AgAuBr$_{2}$F$_{3}$ [P$\bar{1}$, No. 2] | r2SCAN shifted to the HSE06 gap | optical constant n at 589 nm 2.32
V$_{3}$WIr$_{4}$ [Cmmm, No. 65] | r2SCAN + spin-orbit coupling | anisotropy constant K 0.17 MJ/m³ | magnetic anisotropy ΔE 0.12 meV per magnetic atom
KCa$_{2}$CeBr$_{8}$ [P2/m, No. 10] | HSE | calculated smallest valence-to-conduction band separation at the same k-point 4.83 eV
NiPt$_{9}$Cu$_{2}$ [P4/mmm, No. 123] | r2SCAN + spin-orbit coupling | anisotropy constant K 0.37 MJ/m³ | magnetic anisotropy ΔE 0.40 meV per magnetic atom
RbAg₂IrCl₈ [P1̄, #2] | r2SCAN+rVV10 | abs(m$_{spin}$) on Ag (SOC) 0.16 μB | abs(m$_{spin}$) on Ir (SOC) 0.07 μB | total spin moment M$_{spin}$ with spin–orbit coupling (SOC) 0.77 μB per formula unit
CrMnAl4 [P4/mmm] | r2SCAN + spin-orbit coupling | anisotropy constant K -0.29 MJ/m³ | magnetic anisotropy ΔE -0.075 meV per magnetic atom
bcc sodium | vdW-DF-cx | bulk modulus K 7 GPa [experimental value: bulk modulus 6.815 GPa (bcc)]
I41md NbP(001) on P-1 HfZrO4(001) [baddeleyite (001)] | r2SCAN+rVV10 | interface dipole 0.34 eV
La$_{8}$RhIr$_{4}$ [R$\bar{3}$m, No. 166] | r²SCAN | V$_{zz}$ at the Rh nucleus -0.70 ×10²¹ V/m²
Mg$_{3}$Nb$_{2}$O$_{8}$ [Cmce, No. 64], niobium antisite on the magnesium site (Nb$_\text{Mg}$), Wyck. 4a, frac. coords. 0 0 0 | r2SCAN with HSE06 band edges | charge-state transition level (2+/3+) referenced to the VBM 2.47 eV | charge-state transition level (2+/3+) under the CBM 3.64 eV | charge-state transition level (1+/2+) referenced to the VBM 3.45 eV | charge-state transition level (1+/2+) under the CBM 2.66 eV | charge-state transition level (0/1+) referenced to the VBM 4.46 eV | charge-state transition level (0/1+) under the CBM 1.65 eV
BiTeBr on Sb2Te3 | HSE06 with a spin-orbit shift (remark: unreliable, as it has next to no gap) | calculated band gap of Sb$_{2}$Te$_{3}$ 0.718 eV | calculated band gap of BiTeBr 1.226 eV
Fd$\bar{3}$m ZnAl$_{2}$S$_{4}$ (100)/Ia$\bar{3}$ In$_{2}$O$_{3}$ (100) | r2SCAN+rVV10 with HSE06 band edges (remark: this method missed its lab check) | barrier height for holes going from ZnAl$_{2}$S$_{4}$ to In$_{2}$O$_{3}$ 0.73 eV | barrier height for electrons going from In$_{2}$O$_{3}$ to ZnAl$_{2}$S$_{4}$ 1.54 eV
chalcopyrite silver gallium selenide, r2SCAN-optimized structure | G0W0@HSE06 | calculated E$_{gap}$ 1.89 eV [experimental value: band gap 1.8 eV]
Sr$_{3}$Mn$_{4}$Ge$_{4}$ [I$\bar{4}$3m, No. 217] | r2SCAN + spin-orbit coupling | μ$_{orb}$ of Mn (spins ∥ b) 0.009 μB | μ$_{orb}$ of Ge (spins ∥ b) 0.002 μB | manganese orbital moment m$_{orb}$ for S ∥ a 0.012 μB | germanium orbital moment m$_{orb}$ for S ∥ a 0.002 μB
indium vanadate-V, vanadium antisite on the indium site, growth conditions most conducive to defect formation | r2SCAN with HSE06 band edges (remark: further charges may be stable) | midgap formation energy -1.19 eV
ordered ZnTe$_{0.25}$Se$_{0.75}$ [R3m, No. 160] | HSE06 + spin-orbit coupling | number density of carriers of each sign without doping at 600 K 7.1e+13 per cm³
HfMn$_{4}$P$_{2}$ [P4$_{2}$/mnm, No. 136] | r2SCAN + spin-orbit coupling | local orbital moment on Mn for spin quantisation along the c axis 0.031 μB | manganese orbital moment m$_{orb}$ for S ∥ a 0.022 μB
WMo$_{2}$MnB$_{4}$ [Amm2, No. 38] | r2SCAN + spin-orbit coupling | μ$_{orb}$ of W (spins ∥ b) 0.003 μB | manganese orbital moment m$_{orb}$ for S ∥ a 0.027 μB
alpha-molybdenum digermanide | r2SCAN + spin-orbit coupling (remark: The undoped crystal's own electrons and holes change the coefficient by 10 μV/K or more up to 10²¹ per cm³ at 300 K, up to 10²¹ at 600 K and up to 10²¹ at 900 K, and the second set's often at heavier doping and lower temperature too. Those values, of which some even have their sign reversed, hang on the overlap, and on giving electrons and holes the same relaxation time) | S$_{undoped}$(900 K) -7 μV K⁻¹
HfIr2Pd [P4/mmm] | r²SCAN | V$_{zz}$ at the Hf nucleus -6.81 ×10²¹ V/m² | magnitude of the Hf quadrupole coupling constant 555 MHz | highest-frequency Hf NQR line 119 MHz | V$_{zz}$ at the Ir nucleus 8.19 ×10²¹ V/m² | asymmetry parameter of the electric field gradient at Ir 0.39
amorphous Al$_{50}$N$_{50}$, iridium dopant on an aluminum site (Ir$_\text{Al}$) | HSE (remark: this method failed its lab check in oxides; a learned potential made the glass) | site-to-site spread (1σ) of the (+2/+1) transition level above the valence band maximum 0.25 eV | site-to-site spread (1σ) of the (+1/0) transition level above the valence band maximum 0.37 eV | site-to-site spread (1σ) of the (0/-1) transition level above the valence band maximum 0.23 eV | site-to-site spread (1σ) of the (-1/-2) transition level above the valence band maximum 0.49 eV | site-to-site spread (1σ) of the (0/-2) transition level above the valence band maximum 0.34 eV
SiAsS [P$\bar{1}$, No. 2] | HSE06 + spin-orbit coupling | thermopower S at 900 K (undoped, direction of second-highest electrical conductivity) -138 μV K⁻¹
Tl$_{2}$MnSnTe$_{4}$ [I$\bar{4}$2m, No. 121] | r2SCAN + spin-orbit coupling | local orbital moment on Mn for spin quantisation along the c axis 0.026 μB | manganese orbital moment m$_{orb}$ for S ∥ a 0.028 μB
ordered CuAlTe$_{0.5}$S$_{1.5}$ [C2, No. 5] | r²SCAN | polaron effective mass m$_{p}$* (holes) 0.89 m_e